Simulation summary

[GGA-PBE] SnGeTeSe, sheet: calculated E_gap = 0.84 eV
[PBE+D3(BJ)] orthorhombic As, sheet, 5-layer: average nearest-neighbor distance ⟨dNN⟩ = 2.485 Å, thickness between the outermost atoms = 24.09 Å, average interlayer spacing = 5.415 Å